Computed values

We ran r2SCAN on L10 NiCu and found that its DOS at the Fermi level is 0.92 per eV per atom.
We ran r²SCAN+U+rVV10 shifted to the HSE06 gap on cubic Rb2PbMnCl6 in Fm-3m and found that its direct absorption onset at α = 10 μm⁻¹ is 4.70 eV, its α_direct at λ = 589 nm is 0.00 per μm and its η_max of an ideal 0.5 μm thick solar cell (direct transitions only) is 0.0 %.